Calculated properties

HCHO adsorbed on Rh(111) precovered with 3.0 PF3 per nm² (1.01 nm² cell) was studied in rev-vdW-DF2, where its shortest bond from adsorbate C to surface Rh equals 2.08 Å, its shortest bond from adsorbate O to surface Rh equals 2.14 Å, its C-H bond length within the adsorbate equals 1.10 Å and its C-O bond length within the adsorbate equals 1.39 Å.